DFT results

hexagonal O8 Si3 Ti1 (P-6m2) (ordering with P-6m2 symmetry, 30% of pairs unlike) was studied in rigid-ion Morse (force field), where its energy measured from that of the P3m1 ordering with an unlike-pair fraction of 50% equals -1.841 meV per atom.